Computed values

Sc2CuAl8 (space group #123) by DFT-r2SCAN -> free-carrier plasma frequency 4.75 eV, rms electron group velocity at EF 6.28 ×10⁵ m/s, ρ0 × λ 16.1 ×10⁻¹⁶ Ω m², min. plasma freq. 3.47 eV, maximum Drude plasma frequency 5.28 eV, best-axis ρλ 13.9 ×10⁻¹⁶ Ω m²
Pr3Ni6Ga2 (space group #229) by DFT-r2SCAN -> free-carrier plasma frequency 1.91 eV, rms electron group velocity at EF 1.83 ×10⁵ m/s, ρ0 × λ 27.9 ×10⁻¹⁶ Ω m², degree of transport spin polarisation 16 %
Zr2Bi (space group #139) by DFT-r2SCAN -> free-carrier plasma frequency 3.61 eV, rms electron group velocity at EF 4.42 ×10⁵ m/s, ρ0 × λ 17.8 ×10⁻¹⁶ Ω m², min. plasma freq. 2.44 eV, maximum Drude plasma frequency 4.06 eV, best-axis ρλ 14.6 ×10⁻¹⁶ Ω m²
SrPdZn11 (space group C2/m) by DFT-r2SCAN -> free-carrier plasma frequency 5.50 eV, rms electron group velocity at EF 7.21 ×10⁵ m/s, ρ0 × λ 12.7 ×10⁻¹⁶ Ω m², min. plasma freq. 4.81 eV, maximum Drude plasma frequency 6.39 eV, best-axis ρλ 10.3 ×10⁻¹⁶ Ω m²
Ba4RhI4 (space group #12) by r2SCAN+rVV10 -> free-carrier plasma frequency 1.40 eV, rms electron group velocity at EF 3.18 ×10⁵ m/s, ρ0 × λ 80.5 ×10⁻¹⁶ Ω m², min. plasma freq. 0.22 eV, maximum Drude plasma frequency 2.39 eV, best-axis ρλ 27.4 ×10⁻¹⁶ Ω m²
Zr (space group P63/mmc) by DFT-r2SCAN -> free-carrier plasma frequency 4.37 eV, rms electron group velocity at EF 3.40 ×10⁵ m/s, ρ0 × λ 9.49 ×10⁻¹⁶ Ω m², min. plasma freq. 4.29 eV, maximum Drude plasma frequency 4.41 eV, best-axis ρλ 8.72 ×10⁻¹⁶ Ω m²
EuHfGe2O7 (space group #5) by DFT-r2SCAN -> free-carrier plasma frequency 0.64 eV, rms electron group velocity at EF 1.34 ×10⁵ m/s, ρ0 × λ 351 ×10⁻¹⁶ Ω m², min. plasma freq. 0.61 eV, maximum Drude plasma frequency 0.67 eV, best-axis ρλ 325 ×10⁻¹⁶ Ω m²
CaPd2In2 (space group P4/nmm) by DFT-r2SCAN -> free-carrier plasma frequency 5.19 eV, rms electron group velocity at EF 7.13 ×10⁵ m/s, ρ0 × λ 13.6 ×10⁻¹⁶ Ω m², min. plasma freq. 4.00 eV, maximum Drude plasma frequency 5.69 eV, best-axis ρλ 11.2 ×10⁻¹⁶ Ω m²
Mn2WSi (space group #225) by DFT-r2SCAN -> free-carrier plasma frequency 2.44 eV, rms electron group velocity at EF 3.28 ×10⁵ m/s, ρ0 × λ 35.2 ×10⁻¹⁶ Ω m²
B2 AgZn by DFT-r2SCAN -> free-carrier plasma frequency 9.71 eV, rms electron group velocity at EF 15.4 ×10⁵ m/s, ρ0 × λ 8.12 ×10⁻¹⁶ Ω m²
Ta2MnFeIr2Zn2 (space group P-4m2) by DFT-r2SCAN -> free-carrier plasma frequency 2.40 eV, rms electron group velocity at EF 2.56 ×10⁵ m/s, ρ0 × λ 24.7 ×10⁻¹⁶ Ω m², min. plasma freq. 1.97 eV, maximum Drude plasma frequency 3.08 eV, best-axis ρλ 16.4 ×10⁻¹⁶ Ω m²
CaRuRh2Ga4 (space group #166) by DFT-r2SCAN -> free-carrier plasma frequency 3.75 eV, rms electron group velocity at EF 5.62 ×10⁵ m/s, ρ0 × λ 22.2 ×10⁻¹⁶ Ω m², min. plasma freq. 1.35 eV, maximum Drude plasma frequency 4.49 eV, best-axis ρλ 16.2 ×10⁻¹⁶ Ω m²
La8ZnIn3 (space group #36) by DFT-r2SCAN -> free-carrier plasma frequency 1.25 eV, rms electron group velocity at EF 1.29 ×10⁵ m/s, ρ0 × λ 44.2 ×10⁻¹⁶ Ω m², min. plasma freq. 1.09 eV, maximum Drude plasma frequency 1.43 eV, best-axis ρλ 33.9 ×10⁻¹⁶ Ω m²
Fe4AlGe (space group Pmc21) by DFT-r2SCAN -> free-carrier plasma frequency 4.56 eV, rms electron group velocity at EF 4.70 ×10⁵ m/s, ρ0 × λ 13.8 ×10⁻¹⁶ Ω m², min. plasma freq. 3.98 eV, maximum Drude plasma frequency 5.23 eV, best-axis ρλ 11.1 ×10⁻¹⁶ Ω m²
HfRuSn (space group Pnma) by DFT-r2SCAN -> free-carrier plasma frequency 1.18 eV, rms electron group velocity at EF 2.41 ×10⁵ m/s, ρ0 × λ 96.7 ×10⁻¹⁶ Ω m², min. plasma freq. 1.01 eV, maximum Drude plasma frequency 1.29 eV, best-axis ρλ 87.1 ×10⁻¹⁶ Ω m²
YMg9Cu2 (space group #141) by DFT-r2SCAN -> free-carrier plasma frequency 3.54 eV, rms electron group velocity at EF 5.06 ×10⁵ m/s, ρ0 × λ 22.1 ×10⁻¹⁶ Ω m², min. plasma freq. 2.99 eV, maximum Drude plasma frequency 3.79 eV, best-axis ρλ 19.5 ×10⁻¹⁶ Ω m²